Computed values

| formula | space group | system | functional | result |
|---|---|---|---|---|
| Ag₇Cd | Fm3̄m, No. 225 | fixed Ag₇In cell | DFT (r2SCAN) | density of states within about 0.2 eV of the Fermi energy 0.285 states/eV per atom; elastic stiffness coefficient c12 88.09 GPa |
| MnNbCo₄ | F4̄3m, No. 216 | - | vdW-DF2 | density of states within about 0.2 eV of the Fermi energy 1.221 states/eV per atom; spin polarization P close to the Fermi level -52.01 %; maximum local spin moment 3.318 Bohr magnetons |
| BaSr2Ti3O9 | P4/mmm | +3% biaxial strain in the (100) plane, other dimensions held | LDA+U | calculated lowest direct bandgap 2.353 eV |
| Co2TiCu2 | R-3m | - | SevenNet-0 (machine-learned potential) | elastic stiffness coefficient c44 31.35 GPa; Poisson's ratio (Voigt–Reuss–Hill average) 0.421; longitudinal wave speed cL in a polycrystal 3.990 km/s; S-wave velocity of the polycrystalline material 1.476 km/s; Debye temperature ΘD from the average sound velocity 215.3 K |
| ordered Sn₀.₂₅Ge₀.₁₂₅Si₀.₆₂₅ | Cmm2, No. 35 | - | DFT (LDA) | calculated lowest direct bandgap 0.236 eV |
| Ge4RuP4 | P1 | -0.75% uniaxial strain along [100] | DFT-PBEsol | direction-averaged hole mass mh (harmonic mean) 1.175 m₀; energy difference ΔE with respect to the unstrained lattice 0.469 meV atom⁻¹; σ (uniaxial, tension positive) -1.050 GPa |
| ZrNbCu₂Sn₄ | Cm, No. 8 | - | DFT-PBEsol | density of states within about 0.4 eV of the Fermi energy 0.336 states/eV per atom |
| Na₂YAsO₄ | P2/m, No. 10 | - | RPA@r2SCAN | formation energy per atom -2.15 eV per atom |